Computed values

Within PBEsol ΔSCF on r2SCAN+rVV10 geometries, a C atom (in a molecule with no bond to the surface; bonded to H, 2 C and Hf; one of 8 alike) of intact adsorbed Hf(MeCp)2Me(OMe) on α-cristobalite SiO2 (101) with silanol number αOH = 4.9 nm⁻² (single silanols) (θ = 0.61 nm⁻²) (remark: not checked against measurements) is found to have a core-level C 1s binding-energy shift (relative to C bonded to H, 2 C and Hf in gaseous Hf(MeCp)2Me(OMe), a mean over 8 such atoms) of 0.14 eV.

Within optB86b-vdW on r2SCAN geometries, the Ir_Si defect in Ni3Si (Pm-3m) (remark: not checked against measurements) is found to have an Ir impurity formation energy, referenced to bulk Ir and bulk Si of 2.83 eV.

hydrogen interstitial (H_i) in amorphous In-Nb oxide with In:Nb = 5:1 (charge state -1, hydroxyl group, O–In bonds 2.18 and 2.57 Å, O–Nb bond 2.24 Å, nearest H···O contact 1.6 Å) was studied in r2SCAN (remark: a learned potential made the glass; this method's wavenumbers just missed their lab check), where its harmonic O–H bond-stretching wavenumber equals 3009 cm-1, its O–H bond length equals 0.999 Å and its Bader atomic charge of H equals 0.61 e.

an additional lanthanum atom in the amorphous Ru50Zr50 matrix (optimized from starting points in the largest free-volume pockets, avg. over sites) was studied in PBEsol on r2SCAN geometries (remark: not checked against measurements; a learned potential made the glass), where its E_sol vs. bulk La equals 1.08 eV and its dissolution energy at the saddle point of the lowest-barrier hop, relative to bulk La equals 2.49 eV.